isolated neutral Rb–Rb atom pair, lowest electronic state found, relative to the separate atoms
functional: scalar-relativistic CCSD(T)
remark: not checked against measurements
interaction energy (0.3 Å apart): 8716.0 eV
interaction energy (0.35 Å apart): 5884.3 eV
interaction energy (0.4 Å apart): 4078.4 eV
interaction energy (0.45 Å apart): 2951.1 eV
interaction energy (0.5 Å apart): 2205.0 eV
interaction energy (0.6 Å apart): 1185.9 eV

amorphous In-Ga-Zn oxide (In:Ga:Zn = 3:1:2), In atom (bonded to 6 O at 2.12 to 2.34 Å), defect-free, quenched sample 4
functional: DFT-r2SCAN
remark: such values missed their lab check, which had only other elements; a learned potential made the glass
quadrupole coupling C_Q of ¹¹⁵In: -162 MHz
field-gradient asymmetry η: 0.39

amorphous InZnO_x (In/Zn = 1/1), Zn atom (bonded to 4 O at 1.95 to 2.04 Å) (the lower in coupling of 2 such), defect-free, quenched sample 1
functional: HSE06 on r2SCAN geometries
remark: such values missed their lab check; a learned potential made the glass
quadrupole coupling C_Q of ⁶⁷Zn: 11.1 MHz

amorphous indium gallium zinc oxide with an atomic ratio of In:Ga:Zn = 2:1:3, Zn atom (bonded to 4 O at 1.92 to 2.04 Å), defect-free, quenched sample 1
functional: HSE06 on r2SCAN geometries
remark: such values missed their lab check; a learned potential made the glass
quadrupole coupling C_Q of ⁶⁷Zn: 30.3 MHz

La-doped wurtzite Al₀.₆₇Sc₀.₃₃N with La on 4.17% of cation sites, stress-free, one quasi-random Al30Sc16La2N48 cell, uniform polarization reversal through the layered hexagonal structure
functional: HSE06 on r2SCAN+rVV10 geometries
computed band gap (at the transition state): 2.48 eV

RhGa3 in Cmcm, axes a < c < b
functional: DFT-r2SCAN
lattice constant a: 3.287 Å
lattice constant b: 9.070 Å
lattice constant c: 8.359 Å

interstitial boron impurity at the Σ5 (210)[001] symmetric tilt grain boundary of CsCl-type NiAl, most stable interstitial site, one solute atom per 0.73 nm²
functional: DFT-r2SCAN
remark: not checked against measurements
segregation energy from an interstitial site in bulk NiAl (negative if bound): -3.28 eV

the gas-phase dissociative electron attachment e⁻ + MnBr3 → MnBr2 + Br⁻
functional: PBE0-D3(BJ)//ωB97X-D3(BJ)
remark: not checked against measurements
thermochemical threshold energy at 0 K: -2.00 eV

amorphous indium gallium zinc oxide with an atomic ratio of In:Ga:Zn = 3:2:1, In atom (bonded to 6 O; 3.27 Å from the defect) at interstitial H (charge -1; as H on metal; nearest metals Ga at 1.8 Å, In at 2.0 Å, Zn at 2.4 Å, In at 2.5 Å and Ga at 2.8 Å)
functional: LAK on r2SCAN geometries
remark: such values missed their lab check, which had only other elements; a learned potential made the glass; usually not the lowest form at this charge; includes a lasting rearrangement of the glass
quadrupole coupling C_Q of ¹¹⁵In: 261 MHz

a free-standing (100) film of 6 cation layers cut from antipolar orthorhombic (Pbca) ZrO2, indexed on a 10.1 × 5.3 × 5.1 Å cell, with 2 HCl taken up on each face per 27 Å² cell
functional: r2SCAN on r2SCAN+rVV10 geometries
remark: not checked against measurements; sensitive to the arrangement of H
magnitude of the difference between its faces' vacuum levels: 0.01 eV

titanium monosilicide (TiSi) in Pnma, N interstitial, most stable site, N next to 4 Ti and 2 Si, N taken from N2 gas
functional: r2SCAN+rVV10 on rescaled r2SCAN geometries
remark: not checked against measurements
solution energy (without zero-point energy): 0.41 eV
solution energy (with zero-point energy from r2SCAN): 0.41 eV

pristine Mo(110), Mo(CO)6 adsorbed on a full inhibitor layer of trimethoxy(propyl)silane (bound by Si(nPr)(OMe)3 → SiC5H13O2* + CH2O* + ½ H2; 2.0 per nm²), less one molecule per cell,, 1.54 nm² cell, gas at 10 Pa
functional: transition-state theory on optB88-vdW//r2SCAN+rVV10
remark: not checked against measurements; the adsorbed molecule has taken so much charge that it has all but reacted; the inhibitors move aside, over an unknown barrier; with estimated vibrations
log10 of the equilibrium fractional coverage by the intact molecule, ignoring reactions (250 °C): 0.0